Computed values

A C atom (in C12H14O3Y; bonded to 3 H and C; one of 2 alike) of the adsorbed product of the step O-Y(MeCp)2* + O3 → O-Y(MeCp)(MeCpO3)* (earlier: Y(MeCp)3 binds at O-H and loses MeCp as MeCpH) on hydroxylated α-cristobalite SiO2(101) (single silanols, 4.9 OH/nm²) (coverage 0.61 per nm²) was studied in HSE06 ΔSCF on r²SCAN+rVV10 geometries (remark: not checked against measurements; the product may have lower forms), where its core-level C 1s binding-energy shift (relative to C bonded to 3 H and C in gaseous Y(MeCp)3) equals -0.44 eV.